Calculated properties

Q: What does r2SCAN give for DyTaO4 [C2/c, no. 15] (at 300 K)?
A: The grain-interior phonon thermal conductivity parallel to a at 100 nm grain size is 5.0 W/(m·K), the lattice contribution to the thermal conductivity along b within one grain of size 100 nm is 3.1 W/(m·K) and the κ_L along c in a single 100 nm grain is 4.9 W/(m·K).

Q: What does r2SCAN+U give for Cu2NiSnO4 [P2/m] (at 300 K)?
A: The grain-interior phonon thermal conductivity parallel to a at 100 nm grain size is 7.2 W/(m·K), the lattice contribution to the thermal conductivity along b within one grain of size 100 nm is 8.2 W/(m·K) and the κ_L along c in a single 100 nm grain is 14 W/(m·K).

Task: estimate the r2SCAN result for ordered Sn0.25Ge0.5Si0.25 [I-42d, no. 122] (at 600 K).
Answer: grain-interior phonon thermal conductivity parallel to a at 100 nm grain size 6.1 W/(m·K), lattice contribution to the thermal conductivity along b within one grain of size 100 nm 6.1 W/(m·K) and κ_L along c in a single 100 nm grain 4.8 W/(m·K)

Q: What does r2SCAN give for Li3Sr2C6O6N6F [P63/m, no. 176] (at 600 K)?
A: The grain-interior phonon thermal conductivity parallel to a at 100 nm grain size is 1.3 W/(m·K), the lattice contribution to the thermal conductivity along b within one grain of size 100 nm is 1.3 W/(m·K) and the κ_L along c in a single 100 nm grain is 1.2 W/(m·K).

Task: estimate the r2SCAN result for Hf2TiNi2Pd2As4 [Pm] (at 300 K) (remark: metallic, and in good metals electrons carry most of the heat; the lattice part leaves out scattering by electrons, so may be too high).
Answer: grain-interior phonon thermal conductivity parallel to a at 100 nm grain size 2.1 W/(m·K), lattice contribution to the thermal conductivity along b within one grain of size 100 nm 3.1 W/(m·K) and κ_L along c in a single 100 nm grain 2.6 W/(m·K)

Q: What does r2SCAN+rVV10 give for Sr5As2P6 [C2/m, no. 12] (at 600 K)?
A: The grain-interior phonon thermal conductivity parallel to a at 100 nm grain size is 1.2 W/(m·K), the lattice contribution to the thermal conductivity along b within one grain of size 100 nm is 1.2 W/(m·K) and the κ_L along c in a single 100 nm grain is 1.2 W/(m·K).

Q: What does r2SCAN give for SmCrS3 [Pnma, no. 62] (at 300 K)?
A: The grain-interior phonon thermal conductivity parallel to a at 100 nm grain size is 1.8 W/(m·K), the lattice contribution to the thermal conductivity along b within one grain of size 100 nm is 5.2 W/(m·K) and the κ_L along c in a single 100 nm grain is 2.1 W/(m·K).

Task: estimate the r2SCAN+rVV10 result for BiSiTe3 [P-31m, no. 162] (at 300 K).
Answer: grain-interior phonon thermal conductivity parallel to a at 100 nm grain size 1.9 W/(m·K), lattice contribution to the thermal conductivity along b within one grain of size 100 nm 1.9 W/(m·K) and κ_L along c in a single 100 nm grain 0.53 W/(m·K)

Q: What does r2SCAN+rVV10 give for ordered In0.5Al0.5Se [I4/mcm, no. 140] (at 600 K)?
A: The grain-interior phonon thermal conductivity parallel to a at 100 nm grain size is 0.42 W/(m·K), the lattice contribution to the thermal conductivity along b within one grain of size 100 nm is 0.42 W/(m·K) and the κ_L along c in a single 100 nm grain is 2.7 W/(m·K).

Q: What does r2SCAN give for BaBiO(BO3) [Pnma, no. 62] (at 600 K)?
A: The grain-interior phonon thermal conductivity parallel to a at 100 nm grain size is 0.65 W/(m·K), the lattice contribution to the thermal conductivity along b within one grain of size 100 nm is 2.1 W/(m·K) and the κ_L along c in a single 100 nm grain is 0.78 W/(m·K).

Task: estimate the r2SCAN result for YPdAs [Pnma] (at 300 K) (remark: metallic, and in good metals electrons carry most of the heat; the lattice part leaves out scattering by electrons, so may be too high).
Answer: grain-interior phonon thermal conductivity parallel to a at 100 nm grain size 1.3 W/(m·K), lattice contribution to the thermal conductivity along b within one grain of size 100 nm 1.9 W/(m·K) and κ_L along c in a single 100 nm grain 1.3 W/(m·K)

Task: estimate the r2SCAN result for NaGeTaO5 [C2/c, no. 15] (at 300 K).
Answer: grain-interior phonon thermal conductivity parallel to a at 100 nm grain size 2.0 W/(m·K), lattice contribution to the thermal conductivity along b within one grain of size 100 nm 1.6 W/(m·K) and κ_L along c in a single 100 nm grain 2.9 W/(m·K)